Relaxed structures from a DFT study of these cases:
- a 2-atom Sn cluster on bare RuO2(110)
- a single Sn adatom on bare RuO2(110)
- a 3-atom Sn cluster on bare RuO2(110)
- a 4-atom Sn cluster on bare RuO2(110)
- a 5-atom Sn cluster on bare RuO2(110)
- a 6-atom Sn cluster on bare RuO2(110)

They can include metastable forms and reference structures, such as a clean host or a free molecule. Learned potentials proposed many of the starting structures, and made any amorphous part.

A slab (O72Ru36Sn4, net moment 4.7 μB), relaxed in RPBE with the first 36 atoms held:
112
Lattice="11.253 0 0 -4.1649 10.4539 0 0 0 27.3" pbc="T T F"
O 0 0 2
O 8.684 1.742 2
O 6.114 3.484 2
O 3.544 5.227 2
O 0.975 6.969 2
O -1.595 8.711 2
O 2.367 0.725 3.229
Ru 4.342 0.871 3.229
Ru 9.968 0.871 3.229
O 6.316 1.017 3.229
O -0.202 2.467 3.229
Ru 1.772 2.613 3.229
Ru 7.399 2.613 3.229
O 3.747 2.759 3.229
O 8.481 4.21 3.229
Ru -0.797 4.356 3.229
Ru 4.829 4.356 3.229
O 1.177 4.502 3.229
O 5.912 5.952 3.229
Ru 2.259 6.098 3.229
Ru 7.886 6.098 3.229
O -1.393 6.244 3.229
O 3.342 7.694 3.229
Ru -0.31 7.84 3.229
Ru 5.316 7.84 3.229
O 7.291 7.986 3.229
O 0.772 9.437 3.229
Ru -2.88 9.582 3.229
Ru 2.747 9.582 3.229
O 4.721 9.728 3.229
O 0 0 4.457
O 8.684 1.742 4.457
O 6.114 3.484 4.457
O 3.544 5.227 4.457
O 0.975 6.969 4.457
O -1.595 8.711 4.457
O 4.338 0.871 5.144
O 2.751 9.582 5.147
O 1.764 2.617 5.151
O -0.791 4.365 5.154
O 7.899 6.111 5.153
O 5.325 7.851 5.151
Ru 5.629 0.003 6.392
O 1.967 0.146 6.439
O 6.708 1.61 6.436
Ru 3.047 1.742 6.389
O 4.136 3.344 6.422
Ru 0.474 3.503 6.419
Ru 6.107 3.502 6.42
O 8.088 3.639 6.419
Ru -2.072 5.234 6.421
O 5.524 5.384 6.41
Ru 6.625 6.974 6.408
O 2.953 7.107 6.449
Ru 4.036 8.71 6.398
O 0.382 8.854 6.436
Ru -0.003 0.012 6.474
Ru 8.675 1.757 6.475
O -0.609 1.896 6.451
O 1.583 5.091 6.465
Ru 3.556 5.228 6.475
O -0.988 6.832 6.452
Ru 0.983 6.972 6.469
O 7.69 8.581 6.456
Ru -1.591 8.717 6.458
O 5.112 10.326 6.462
O 4.33 0.856 7.65
O 1.767 2.61 7.663
O -0.815 4.35 7.684
O 7.895 6.088 7.675
O 5.318 7.828 7.66
O 2.734 9.572 7.657
O 6.115 3.532 8.355
O -1.585 8.732 8.423
O 0.006 0.046 8.474
O 8.68 1.779 8.453
O 3.618 5.216 8.471
O 1.007 6.971 8.451
Ru 4.346 0.868 9.543
O 6.29 0.992 9.641
Ru 1.817 2.61 9.569
Ru 5.321 7.865 9.564
Ru 2.752 9.593 9.558
Ru 7.284 2.634 9.675
Ru -0.763 4.357 9.744
O 1.217 4.482 9.703
Ru 2.338 6.064 9.733
Ru 7.881 6.135 9.709
O -1.383 6.233 9.706
Ru -0.332 7.819 9.652
O 7.277 8.014 9.684
O 4.701 9.74 9.709
O 2.395 0.731 9.791
Ru 9.966 0.912 9.769
O -0.15 2.501 9.818
O 3.789 2.723 9.76
Ru 4.952 4.313 9.829
O 5.95 6.001 9.828
O 3.357 7.723 9.773
O 0.78 9.43 9.796
Ru -2.897 9.61 9.756
O 8.473 4.232 9.883
O 11.227 -0.001 10.879
O 3.622 5.193 10.853
O 8.58 1.829 11.03
O 0.917 6.894 11.146
O 6.205 3.459 11.228
O -1.654 8.615 11.201
Sn 8.219 3.637 12.172
Sn 0.025 5.213 12.363
Sn -2.792 7.079 12.352
Sn 0.058 8.326 12.64

A slab (O72Ru36Sn5, net moment 1.7 μB), relaxed in PBEsol with the first 36 atoms held:
113
Lattice="11.253 0 0 -4.1649 10.4539 0 0 0 27.3" pbc="T T F"
O 0 0 2
O 8.684 1.742 2
O 6.114 3.484 2
O 3.544 5.227 2
O 0.975 6.969 2
O -1.595 8.711 2
O 2.367 0.725 3.229
Ru 4.342 0.871 3.229
Ru 9.968 0.871 3.229
O 6.316 1.017 3.229
O -0.202 2.467 3.229
Ru 1.772 2.613 3.229
Ru 7.399 2.613 3.229
O 3.747 2.759 3.229
O 8.481 4.21 3.229
Ru -0.797 4.356 3.229
Ru 4.829 4.356 3.229
O 1.177 4.502 3.229
O 5.912 5.952 3.229
Ru 2.259 6.098 3.229
Ru 7.886 6.098 3.229
O -1.393 6.244 3.229
O 3.342 7.694 3.229
Ru -0.31 7.84 3.229
Ru 5.316 7.84 3.229
O 7.291 7.986 3.229
O 0.772 9.437 3.229
Ru -2.88 9.582 3.229
Ru 2.747 9.582 3.229
O 4.721 9.728 3.229
O 0 0 4.457
O 8.684 1.742 4.457
O 6.114 3.484 4.457
O 3.544 5.227 4.457
O 0.975 6.969 4.457
O -1.595 8.711 4.457
O 4.338 0.88 5.118
O 1.77 2.617 5.125
O -0.794 4.349 5.119
O 7.89 6.091 5.113
O 5.316 7.837 5.109
O 2.744 9.584 5.11
Ru 5.62 0.012 6.327
Ru 3.055 1.753 6.35
Ru -2.066 5.213 6.336
Ru 6.602 6.965 6.318
Ru 4.03 8.709 6.316
Ru 0.002 0.004 6.373
O 1.969 0.144 6.376
O 6.719 1.605 6.381
Ru 8.691 1.742 6.399
O -0.595 1.883 6.377
O 4.146 3.349 6.378
Ru 0.484 3.493 6.353
Ru 6.118 3.483 6.393
O 8.091 3.619 6.38
O 1.571 5.094 6.381
Ru 3.542 5.228 6.388
O 5.513 5.361 6.374
O -0.994 6.828 6.362
Ru 0.969 6.975 6.392
O 2.939 7.108 6.373
O 7.69 8.573 6.361
Ru -1.593 8.714 6.375
O 0.372 8.858 6.365
O 5.119 10.315 6.365
O 7.885 6.087 7.529
O 5.31 7.829 7.536
O 2.743 9.57 7.528
O 4.336 0.866 7.557
O 1.763 2.622 7.567
O -0.802 4.357 7.579
O 8.707 1.735 8.343
O 6.131 3.48 8.323
O 3.545 5.232 8.319
O 0.944 6.985 8.326
O -1.58 8.691 8.292
O 7.067 10.431 8.289
Ru 7.874 6.079 9.397
Ru 5.3 7.809 9.412
Ru 2.77 9.549 9.395
Ru 4.4 0.803 9.511
Ru 9.966 0.803 9.545
O 6.374 0.967 9.522
Ru 1.791 2.593 9.536
O 3.771 2.737 9.526
Ru 4.834 4.363 9.529
O 1.158 4.49 9.541
O 5.915 5.946 9.546
Ru 2.231 6.092 9.521
O 7.252 7.933 9.497
Ru -2.922 9.499 9.461
O 4.722 9.68 9.539
O 2.38 0.688 9.602
Ru 7.406 2.599 9.556
O 8.457 4.219 9.622
Ru -0.824 4.387 9.626
O -1.437 6.275 9.596
O 3.342 7.676 9.564
Ru -0.326 7.865 9.56
O 0.82 9.411 9.586
O -0.191 2.447 9.654
O 8.717 1.774 10.815
O 6.063 3.389 10.829
O 3.473 5.16 10.775
O 0.907 6.899 10.803
O -1.624 8.806 10.821
O -4.074 10.415 10.831
Sn 4.632 2.222 11.774
Sn -0.908 2.64 11.813
Sn 1.975 0.189 11.86
Sn 2.254 3.942 11.974
Sn -0.21 5.731 12.12

A slab (O72Ru36Sn5, net moment 2.1 μB), relaxed in PBEsol with the first 36 atoms held:
113
Lattice="11.253 0 0 -4.1649 10.4539 0 0 0 27.3" pbc="T T F"
O 0 0 2
O 8.684 1.742 2
O 6.114 3.484 2
O 3.544 5.227 2
O 0.975 6.969 2
O -1.595 8.711 2
O 2.367 0.725 3.229
Ru 4.342 0.871 3.229
Ru 9.968 0.871 3.229
O 6.316 1.017 3.229
O -0.202 2.467 3.229
Ru 1.772 2.613 3.229
Ru 7.399 2.613 3.229
O 3.747 2.759 3.229
O 8.481 4.21 3.229
Ru -0.797 4.356 3.229
Ru 4.829 4.356 3.229
O 1.177 4.502 3.229
O 5.912 5.952 3.229
Ru 2.259 6.098 3.229
Ru 7.886 6.098 3.229
O -1.393 6.244 3.229
O 3.342 7.694 3.229
Ru -0.31 7.84 3.229
Ru 5.316 7.84 3.229
O 7.291 7.986 3.229
O 0.772 9.437 3.229
Ru -2.88 9.582 3.229
Ru 2.747 9.582 3.229
O 4.721 9.728 3.229
O 0 0 4.457
O 8.684 1.742 4.457
O 6.114 3.484 4.457
O 3.544 5.227 4.457
O 0.975 6.969 4.457
O -1.595 8.711 4.457
O 4.333 0.867 5.107
O 1.766 2.62 5.113
O -0.8 4.369 5.124
O 7.895 6.09 5.126
O 5.319 7.818 5.112
O 2.741 9.572 5.105
Ru 3.05 1.742 6.314
Ru 0.48 3.5 6.337
Ru 6.606 6.957 6.343
Ru 4.035 8.692 6.309
O 5.119 10.301 6.342
Ru 1.458 10.451 6.311
Ru 11.244 0.001 6.396
O 1.958 0.14 6.381
O 6.722 1.595 6.352
Ru 8.696 1.733 6.358
O -0.597 1.886 6.359
O 4.147 3.341 6.364
Ru 6.12 3.474 6.379
O 8.088 3.618 6.375
O 1.577 5.09 6.387
Ru -2.079 5.226 6.361
Ru 3.551 5.22 6.399
O 5.521 5.353 6.377
O -1 6.833 6.389
Ru 0.97 6.967 6.402
O 2.944 7.099 6.387
O 7.685 8.573 6.386
Ru -1.603 8.713 6.396
O 0.367 8.847 6.384
O 4.341 0.874 7.526
O 1.769 2.617 7.533
O 5.334 7.843 7.529
O 2.745 9.585 7.513
O -0.791 4.36 7.588
O 7.884 6.098 7.589
O 11.196 0.03 8.35
O 8.715 1.715 8.252
O 6.086 3.446 8.304
O 3.568 5.204 8.337
O 0.952 6.958 8.345
O -1.63 8.732 8.327
Ru 4.313 0.866 9.401
Ru 7.391 2.508 9.444
Ru 1.782 2.609 9.401
Ru 2.724 9.588 9.381
O 2.363 0.741 9.548
O 6.264 0.977 9.494
O 8.481 4.202 9.546
Ru -0.751 4.344 9.547
Ru 7.87 6.144 9.519
O 3.291 7.723 9.507
Ru 5.263 7.95 9.456
O 0.771 9.462 9.507
Ru 9.944 0.934 9.631
O -0.163 2.5 9.604
O 3.743 2.739 9.564
Ru 4.847 4.305 9.552
O 1.232 4.482 9.568
O 5.898 5.977 9.563
Ru 2.28 6.095 9.551
O -1.412 6.279 9.62
Ru -0.315 7.894 9.55
O 7.244 7.994 9.59
Ru -2.939 9.608 9.574
O 4.663 9.78 9.617
O 11.224 0.035 10.678
O 6.263 3.447 10.767
O 0.979 6.932 10.801
O -1.635 8.768 10.827
O 8.622 1.816 10.913
O 3.63 5.299 10.86
Sn 5.117 6.52 11.643
Sn 8.24 3.741 11.727
Sn -0.488 5.825 11.798
Sn -1.834 8.229 12.812
Sn 7.482 6.064 13.233

A slab (O72Ru36Sn5, net moment 1.8 μB), relaxed in PBEsol with the first 36 atoms held:
113
Lattice="11.253 0 0 -4.1649 10.4539 0 0 0 27.3" pbc="T T F"
O 0 0 2
O 8.684 1.742 2
O 6.114 3.484 2
O 3.544 5.227 2
O 0.975 6.969 2
O -1.595 8.711 2
O 2.367 0.725 3.229
Ru 4.342 0.871 3.229
Ru 9.968 0.871 3.229
O 6.316 1.017 3.229
O -0.202 2.467 3.229
Ru 1.772 2.613 3.229
Ru 7.399 2.613 3.229
O 3.747 2.759 3.229
O 8.481 4.21 3.229
Ru -0.797 4.356 3.229
Ru 4.829 4.356 3.229
O 1.177 4.502 3.229
O 5.912 5.952 3.229
Ru 2.259 6.098 3.229
Ru 7.886 6.098 3.229
O -1.393 6.244 3.229
O 3.342 7.694 3.229
Ru -0.31 7.84 3.229
Ru 5.316 7.84 3.229
O 7.291 7.986 3.229
O 0.772 9.437 3.229
Ru -2.88 9.582 3.229
Ru 2.747 9.582 3.229
O 4.721 9.728 3.229
O 0 0 4.457
O 8.684 1.742 4.457
O 6.114 3.484 4.457
O 3.544 5.227 4.457
O 0.975 6.969 4.457
O -1.595 8.711 4.457
O 4.325 0.883 5.127
O 1.768 2.617 5.139
O -0.777 4.342 5.132
O 7.897 6.09 5.111
O 5.314 7.842 5.106
O 2.739 9.588 5.11
Ru 5.615 0.008 6.329
Ru -2.057 5.21 6.337
Ru 6.605 6.966 6.309
Ru 4.025 8.716 6.316
Ru 11.25 0.002 6.373
O 1.964 0.141 6.386
O 6.714 1.603 6.372
Ru 8.685 1.743 6.398
Ru 3.038 1.755 6.379
O -0.598 1.883 6.393
O 4.14 3.35 6.386
Ru 0.496 3.479 6.394
Ru 6.117 3.48 6.371
O 8.094 3.62 6.374
O 1.574 5.086 6.393
Ru 3.541 5.229 6.373
O 5.514 5.361 6.363
O -0.988 6.823 6.374
Ru 0.974 6.968 6.398
O 2.94 7.112 6.369
O 7.693 8.574 6.363
Ru -1.59 8.711 6.372
O 0.375 8.85 6.372
O 5.113 10.318 6.369
O 7.892 6.094 7.515
O 5.313 7.842 7.518
O 2.743 9.585 7.538
O 4.337 0.874 7.566
O -0.792 4.352 7.601
O 1.777 2.611 7.667
O 8.676 1.741 8.346
O 6.131 3.467 8.284
O 3.538 5.25 8.292
O 0.974 6.978 8.346
O -1.572 8.703 8.285
O 7.065 10.451 8.292
Ru 4.377 0.847 9.445
Ru 4.889 4.425 9.436
Ru 7.885 6.099 9.385
Ru 5.307 7.847 9.398
Ru -2.922 9.502 9.436
Ru 2.742 9.586 9.413
Ru 9.946 0.817 9.535
O 5.935 5.996 9.453
Ru 2.302 6.139 9.535
O 3.361 7.719 9.544
O 7.259 7.949 9.452
O 4.705 9.702 9.543
O 6.316 1.004 9.553
Ru 7.372 2.613 9.561
O 8.423 4.229 9.592
Ru -0.868 4.404 9.623
O -1.432 6.292 9.591
Ru -0.319 7.865 9.561
O 0.784 9.442 9.554
O 2.385 0.712 9.739
O -0.223 2.456 9.651
Ru 1.757 2.624 9.663
O 3.766 2.748 9.738
O 1.181 4.525 9.65
O 8.633 1.721 10.836
O 6.068 3.552 10.825
O 3.657 5.21 10.822
O 0.976 7.024 10.837
O -1.674 8.729 10.825
O -4.108 10.356 10.822
Sn 10.16 2.708 11.766
Sn 0.622 5.239 11.766
Sn 1.891 0.004 11.884
Sn 4.239 3.467 11.882
Sn 1.603 2.729 13.092

A slab (O72Ru36Sn5, net moment 0.1 μB), relaxed in PBEsol with the first 36 atoms held:
113
Lattice="11.253 0 0 -4.1649 10.4539 0 0 0 27.3" pbc="T T F"
O 0 0 2
O 8.684 1.742 2
O 6.114 3.484 2
O 3.544 5.227 2
O 0.975 6.969 2
O -1.595 8.711 2
O 2.367 0.725 3.229
Ru 4.342 0.871 3.229
Ru 9.968 0.871 3.229
O 6.316 1.017 3.229
O -0.202 2.467 3.229
Ru 1.772 2.613 3.229
Ru 7.399 2.613 3.229
O 3.747 2.759 3.229
O 8.481 4.21 3.229
Ru -0.797 4.356 3.229
Ru 4.829 4.356 3.229
O 1.177 4.502 3.229
O 5.912 5.952 3.229
Ru 2.259 6.098 3.229
Ru 7.886 6.098 3.229
O -1.393 6.244 3.229
O 3.342 7.694 3.229
Ru -0.31 7.84 3.229
Ru 5.316 7.84 3.229
O 7.291 7.986 3.229
O 0.772 9.437 3.229
Ru -2.88 9.582 3.229
Ru 2.747 9.582 3.229
O 4.721 9.728 3.229
O 0 0 4.457
O 8.684 1.742 4.457
O 6.114 3.484 4.457
O 3.544 5.227 4.457
O 0.975 6.969 4.457
O -1.595 8.711 4.457
O 4.334 0.872 5.117
O 1.766 2.61 5.123
O -0.801 4.343 5.117
O 7.885 6.085 5.113
O 5.312 7.831 5.109
O 2.74 9.577 5.11
Ru 5.616 0.004 6.327
Ru 3.051 1.746 6.345
Ru 0.478 3.487 6.349
Ru -2.071 5.206 6.336
Ru 6.597 6.958 6.319
Ru 4.026 8.701 6.317
O 1.965 0.137 6.382
O 6.714 1.598 6.376
Ru 8.685 1.734 6.401
O -0.6 1.876 6.381
O 4.141 3.342 6.373
Ru 6.112 3.475 6.395
O 8.086 3.611 6.385
O 1.565 5.087 6.375
Ru 3.537 5.22 6.389
O 5.508 5.354 6.378
O -0.998 6.82 6.359
Ru 0.965 6.967 6.394
O 2.934 7.1 6.377
O 7.686 8.566 6.358
Ru -1.598 8.706 6.379
O 0.367 8.85 6.37
O 5.114 10.308 6.362
Ru 7.085 10.45 6.377
O 7.881 6.08 7.529
O 5.305 7.822 7.537
O 2.739 9.563 7.528
O 4.335 0.86 7.554
O 1.757 2.62 7.56
O -0.807 4.349 7.578
O 8.694 1.717 8.342
O 6.12 3.464 8.323
O 3.532 5.216 8.317
O 0.936 6.969 8.328
O -1.589 8.669 8.293
O 7.053 10.415 8.291
Ru 7.862 6.062 9.396
Ru 5.291 7.792 9.414
Ru 2.755 9.533 9.396
Ru 4.381 0.786 9.508
Ru 9.952 0.786 9.545
O 6.359 0.949 9.522
Ru 1.779 2.569 9.523
O 3.755 2.718 9.509
Ru 4.818 4.34 9.524
O 1.145 4.471 9.542
O 5.901 5.927 9.548
Ru 2.22 6.073 9.522
O 7.242 7.919 9.501
Ru -2.929 9.487 9.46
O 4.707 9.662 9.536
O 2.366 0.67 9.569
O -0.203 2.431 9.649
Ru 7.393 2.58 9.554
O 8.445 4.2 9.617
Ru -0.835 4.37 9.623
O -1.449 6.254 9.593
O 3.33 7.66 9.562
Ru -0.338 7.842 9.561
O 0.805 9.393 9.583
O 8.701 1.758 10.818
O 6.04 3.361 10.824
O 3.459 5.132 10.774
O 0.896 6.875 10.803
O -1.629 8.804 10.82
O -4.074 10.409 10.827
Sn 4.64 2.175 11.791
Sn -0.937 2.634 11.816
Sn 1.963 0.16 11.875
Sn 2.26 3.894 11.965
Sn -0.182 5.692 12.14

A slab (O72Ru36Sn5, net moment 3.5 μB), relaxed in PBEsol with the first 36 atoms held:
113
Lattice="11.253 0 0 -4.1649 10.4539 0 0 0 27.3" pbc="T T F"
O 0 0 2
O 8.684 1.742 2
O 6.114 3.484 2
O 3.544 5.227 2
O 0.975 6.969 2
O -1.595 8.711 2
O 2.367 0.725 3.229
Ru 4.342 0.871 3.229
Ru 9.968 0.871 3.229
O 6.316 1.017 3.229
O -0.202 2.467 3.229
Ru 1.772 2.613 3.229
Ru 7.399 2.613 3.229
O 3.747 2.759 3.229
O 8.481 4.21 3.229
Ru -0.797 4.356 3.229
Ru 4.829 4.356 3.229
O 1.177 4.502 3.229
O 5.912 5.952 3.229
Ru 2.259 6.098 3.229
Ru 7.886 6.098 3.229
O -1.393 6.244 3.229
O 3.342 7.694 3.229
Ru -0.31 7.84 3.229
Ru 5.316 7.84 3.229
O 7.291 7.986 3.229
O 0.772 9.437 3.229
Ru -2.88 9.582 3.229
Ru 2.747 9.582 3.229
O 4.721 9.728 3.229
O 0 0 4.457
O 8.684 1.742 4.457
O 6.114 3.484 4.457
O 3.544 5.227 4.457
O 0.975 6.969 4.457
O -1.595 8.711 4.457
O 4.334 0.867 5.106
O 1.768 2.622 5.112
O -0.799 4.37 5.124
O 7.895 6.09 5.125
O 5.318 7.817 5.111
O 2.741 9.572 5.104
O 6.723 1.594 6.35
Ru 3.051 1.743 6.314
Ru 0.481 3.502 6.335
Ru 6.606 6.957 6.342
Ru 4.035 8.693 6.307
O 5.12 10.301 6.338
Ru 1.458 10.451 6.309
Ru 11.244 0.003 6.399
O 1.958 0.141 6.382
Ru 8.698 1.733 6.356
O -0.595 1.887 6.355
O 4.149 3.342 6.366
Ru 6.123 3.473 6.385
O 8.091 3.619 6.373
O 1.578 5.091 6.389
Ru -2.078 5.227 6.36
Ru 3.552 5.22 6.405
O 5.523 5.352 6.38
O -1 6.835 6.393
Ru 0.97 6.968 6.408
O 2.946 7.099 6.387
O 7.685 8.575 6.388
Ru -1.603 8.715 6.401
O 0.368 8.848 6.384
O 4.342 0.874 7.524
O 1.769 2.619 7.531
O 5.334 7.844 7.526
O 2.745 9.585 7.51
O -0.789 4.36 7.587
O 7.885 6.1 7.585
O 8.716 1.715 8.244
O 11.191 0.038 8.349
O 6.094 3.444 8.309
O 3.571 5.206 8.338
O 0.954 6.962 8.345
O -1.632 8.738 8.331
Ru 4.316 0.869 9.399
Ru 1.781 2.617 9.399
Ru 2.721 9.591 9.379
O 2.364 0.749 9.548
O 6.263 0.978 9.493
Ru 7.402 2.501 9.451
O 8.486 4.205 9.547
Ru 2.284 6.1 9.547
Ru 7.872 6.149 9.517
O 3.297 7.727 9.501
Ru 5.268 7.951 9.453
O 0.769 9.462 9.504
Ru 9.931 0.943 9.637
O -0.164 2.507 9.607
O 3.742 2.741 9.556
Ru 4.856 4.304 9.552
Ru -0.747 4.352 9.551
O 1.236 4.49 9.563
O 5.902 5.979 9.556
O -1.413 6.282 9.609
Ru -0.318 7.894 9.553
O 7.246 8 9.583
Ru -2.943 9.618 9.572
O 4.658 9.779 9.613
O 11.218 0.048 10.669
O 6.268 3.444 10.752
O 0.99 6.941 10.803
O -1.64 8.774 10.821
O 8.623 1.814 10.939
O 3.633 5.3 10.856
Sn 5.111 6.517 11.64
Sn 8.282 3.753 11.716
Sn -0.465 5.84 11.805
Sn -1.835 8.24 12.805
Sn 7.49 6.064 13.209

A slab (O72Ru36Sn5, net moment 7 μB), relaxed in r2SCAN+rVV10 with the first 36 atoms held:
113
Lattice="11.253 0 0 -4.1649 10.4539 0 0 0 27.3" pbc="T T F"
O 0 0 2
O 8.684 1.742 2
O 6.114 3.484 2
O 3.544 5.227 2
O 0.975 6.969 2
O -1.595 8.711 2
O 2.367 0.725 3.229
Ru 4.342 0.871 3.229
Ru 9.968 0.871 3.229
O 6.316 1.017 3.229
O -0.202 2.467 3.229
Ru 1.772 2.613 3.229
Ru 7.399 2.613 3.229
O 3.747 2.759 3.229
O 8.481 4.21 3.229
Ru -0.797 4.356 3.229
Ru 4.829 4.356 3.229
O 1.177 4.502 3.229
O 5.912 5.952 3.229
Ru 2.259 6.098 3.229
Ru 7.886 6.098 3.229
O -1.393 6.244 3.229
O 3.342 7.694 3.229
Ru -0.31 7.84 3.229
Ru 5.316 7.84 3.229
O 7.291 7.986 3.229
O 0.772 9.437 3.229
Ru -2.88 9.582 3.229
Ru 2.747 9.582 3.229
O 4.721 9.728 3.229
O 0 0 4.457
O 8.684 1.742 4.457
O 6.114 3.484 4.457
O 3.544 5.227 4.457
O 0.975 6.969 4.457
O -1.595 8.711 4.457
O 4.34 0.892 5.11
O 1.773 2.628 5.117
O -0.789 4.354 5.111
O 7.898 6.093 5.104
O 5.322 7.844 5.1
O 2.747 9.594 5.102
Ru 5.618 0.022 6.338
Ru -2.055 5.212 6.348
Ru 6.611 6.967 6.322
Ru 4.031 8.714 6.32
Ru 0.007 0.009 6.393
O 1.979 0.156 6.374
O 6.717 1.603 6.404
Ru 8.697 1.746 6.422
Ru 3.052 1.763 6.36
O -0.586 1.895 6.373
O 4.143 3.348 6.4
Ru 0.485 3.5 6.37
Ru 6.123 3.489 6.419
O 8.101 3.629 6.385
O 1.57 5.092 6.403
Ru 3.548 5.234 6.409
O 5.524 5.376 6.375
O -0.994 6.824 6.381
Ru 0.974 6.982 6.414
O 2.95 7.123 6.374
O 7.69 8.568 6.38
Ru -1.586 8.719 6.395
O 0.382 8.873 6.366
O 5.118 10.309 6.385
O 4.327 0.876 7.589
O 1.744 2.616 7.61
O -0.806 4.341 7.611
O 7.893 6.082 7.553
O 5.315 7.829 7.556
O 2.743 9.573 7.554
O 0.018 0.021 8.311
O 3.567 5.26 8.339
O 0.972 7.018 8.347
O -1.561 8.729 8.31
O 8.744 1.757 8.369
O 6.152 3.513 8.352
Ru 7.918 6.101 9.41
Ru 5.33 7.831 9.413
Ru 2.797 9.575 9.409
Ru 4.434 0.827 9.513
O 6.405 0.999 9.526
O 7.288 7.961 9.491
Ru -2.902 9.521 9.502
Ru 9.987 0.821 9.593
Ru 1.832 2.616 9.573
Ru 7.434 2.63 9.603
O 3.805 2.764 9.585
Ru 4.865 4.413 9.575
O 1.186 4.53 9.573
O 5.946 5.972 9.613
Ru 2.261 6.132 9.565
O -1.399 6.304 9.591
O 3.366 7.699 9.621
Ru -0.299 7.887 9.599
O 0.84 9.428 9.643
O 4.752 9.706 9.576
O 8.489 4.234 9.686
Ru -0.779 4.412 9.671
O 2.41 0.699 9.771
O -0.152 2.455 9.779
O 8.731 1.776 10.901
O 6.076 3.423 10.911
O 3.494 5.196 10.856
O 0.93 6.921 10.871
O -1.651 8.773 10.914
O -4.06 10.389 10.922
Sn 4.643 2.257 11.79
Sn -0.951 2.692 11.884
Sn 1.936 0.044 11.984
Sn 2.288 3.999 12.037
Sn -0.189 5.785 12.184

A slab (O72Ru36Sn5, net moment 4.6 μB), relaxed in RPBE with the first 36 atoms held:
113
Lattice="11.253 0 0 -4.1649 10.4539 0 0 0 27.3" pbc="T T F"
O 0 0 2
O 8.684 1.742 2
O 6.114 3.484 2
O 3.544 5.227 2
O 0.975 6.969 2
O -1.595 8.711 2
O 2.367 0.725 3.229
Ru 4.342 0.871 3.229
Ru 9.968 0.871 3.229
O 6.316 1.017 3.229
O -0.202 2.467 3.229
Ru 1.772 2.613 3.229
Ru 7.399 2.613 3.229
O 3.747 2.759 3.229
O 8.481 4.21 3.229
Ru -0.797 4.356 3.229
Ru 4.829 4.356 3.229
O 1.177 4.502 3.229
O 5.912 5.952 3.229
Ru 2.259 6.098 3.229
Ru 7.886 6.098 3.229
O -1.393 6.244 3.229
O 3.342 7.694 3.229
Ru -0.31 7.84 3.229
Ru 5.316 7.84 3.229
O 7.291 7.986 3.229
O 0.772 9.437 3.229
Ru -2.88 9.582 3.229
Ru 2.747 9.582 3.229
O 4.721 9.728 3.229
O 0 0 4.457
O 8.684 1.742 4.457
O 6.114 3.484 4.457
O 3.544 5.227 4.457
O 0.975 6.969 4.457
O -1.595 8.711 4.457
O 5.316 7.839 5.147
O 2.746 9.585 5.148
O 4.341 0.881 5.155
O 1.771 2.62 5.161
O -0.794 4.351 5.155
O 7.891 6.092 5.152
Ru 0.004 0.004 6.446
Ru 5.62 0.013 6.41
O 1.974 0.148 6.438
Ru 3.055 1.755 6.417
O -0.592 1.888 6.442
O 4.144 3.347 6.447
Ru 0.48 3.497 6.438
O 8.095 3.62 6.449
Ru -2.06 5.209 6.421
O 5.516 5.365 6.439
O -0.996 6.825 6.435
Ru 6.603 6.965 6.394
O 2.94 7.112 6.443
O 7.689 8.57 6.431
Ru -1.592 8.714 6.445
Ru 4.031 8.71 6.398
O 0.375 8.862 6.432
O 5.12 10.312 6.441
O 6.72 1.602 6.453
Ru 8.694 1.741 6.473
Ru 6.12 3.483 6.462
O 1.568 5.094 6.454
Ru 3.542 5.229 6.46
Ru 0.969 6.977 6.465
O 4.341 0.867 7.67
O 1.753 2.627 7.682
O -0.801 4.351 7.702
O 7.889 6.084 7.654
O 5.309 7.826 7.663
O 2.742 9.57 7.656
O 6.14 3.49 8.431
O 3.542 5.237 8.43
O -1.584 8.703 8.401
O 7.087 10.45 8.406
O 8.723 1.743 8.468
O 0.945 6.993 8.451
Ru 7.875 6.09 9.544
O 3.762 2.75 9.641
Ru 5.314 7.816 9.568
Ru -2.889 9.545 9.633
Ru 2.76 9.559 9.555
O 2.379 0.703 9.735
Ru 4.368 0.836 9.68
Ru 9.977 0.808 9.711
O 6.362 0.978 9.688
Ru 1.799 2.589 9.674
Ru 7.402 2.604 9.717
Ru 4.825 4.342 9.681
O 1.158 4.49 9.731
Ru 2.232 6.091 9.689
Ru -0.333 7.864 9.723
O 7.271 7.959 9.673
O 4.721 9.691 9.689
O 8.457 4.224 9.828
O 5.911 5.939 9.751
O -1.434 6.272 9.774
O 3.344 7.683 9.755
O 0.802 9.428 9.773
O -0.181 2.45 9.922
Ru -0.816 4.395 9.861
O 8.697 1.748 11.044
O 6.018 3.352 11.037
O 3.484 5.144 10.983
O 0.91 6.906 11.019
O -1.649 8.817 11.097
O -4.049 10.387 11.105
Sn -1.02 2.692 12.131
Sn 4.842 2.05 12.212
Sn 2.425 3.847 12.279
Sn -2.306 10.411 12.33
Sn -0.033 5.703 12.485
